Computed values

compound	space group	case	functional	remark	result
Sc6RuSe2	P-62m	at 6 GPa	r²SCAN+rVV10	-	D(E) averaged from about 0.2 eV below to about 0.2 eV above EF 0.863 states/eV per atom
NbTiCo10	R-3	-	SevenNet-l3i5 (machine-learned potential)	without LO-TO splitting	highest-frequency Γ mode without LO–TO splitting 285 cm^-1
N2O	Pnma, orthorhombic	-	DFT-LDA	doubtful	average electron effective mass 2.20 m₀
Fr3RbCu4	Pmmm	-	PET-MAD-S 1.6 (machine-learned potential)	without LO-TO splitting	highest-frequency Γ mode without LO–TO splitting 74 cm^-1